Simulation summary

Calculations on Sc2BC2 (I4/mmm) with DFT-r2SCAN yield a r2SCAN resistivity of a square wire of width 8 nm at 300 K, including any spin-orbit correction of 18.4 μΩ cm, an electron momentum relaxation time at 300 K (Drude model) of 16.4 fs, an electrical resistivity due to phonon scattering at 77 K in the Ziman approximation, using r2SCAN with any correction for spin-orbit interaction of 0.90 μΩ cm, a plasma energy ħω_p (r2SCAN) of 3.86 eV, a relative increase in electron-phonon resistivity with temperature at 300 K in r²SCAN (spin-orbit correction included, if any) of 0.493 % per K and a ratio of worst-direction to best-direction resistivity in r2SCAN, after any SOC correction of 2.51.

With DFT-r2SCAN, we obtain for the (1 1 2) ThTiO4 surface (I41/a) a specific surface energy of 1.20 J/m².

With r²SCAN+DMFT at 600 K with a fixed double counting, paramagnetic, with an assumed rate for phonons, we obtain for Heusler Fe2VSi (remark: with mostly assumed scattering) a ρ(T = 600 K) calculated within DMFT of 112 μΩ cm.

Calculations on ScTa5C5 (C2/m) with DFT-r2SCAN yield a V/N of 12.1 A^3/atom.